Calculated properties

Task: estimate the HSE06-D3(BJ)//r2SCAN+rVV10 result for the reaction O-H* + Hf(NMe2)4 → O-Hf(NMe2)3* + HNMe2 (Hf(NMe2)4 = tetrakis(dimethylamido)hafnium) at a full inhibitor layer of methanesulfonic acid (bound by MeSO3H + OH* → CH3SO3* + H2O; 3.4 per nm²) on a-SiO₂ (4.1 OH/nm²) (A = 1.45 nm² per cell) (remark: not checked against measurements; one patch of a glass that a learned potential made; the slab has a lower form).
Answer: reaction energy (from the separated reactants to the separated products) -0.41 eV